Calculated properties

4H-carborundum, vacancy-Si pair (Vac_C–Si_C), 4H polytype, charge +1, spin 1/2, on the quasi-cubic site of C and the quasi-cubic site of C, about C1 symmetry, nucleus: C with 4 Si at 1.86 to 1.91 Å, 4.96 Å from the atom with the most spin | r²SCAN on HSE06 geometries | atomic spin population (Voronoi partitioning): 0.044 electrons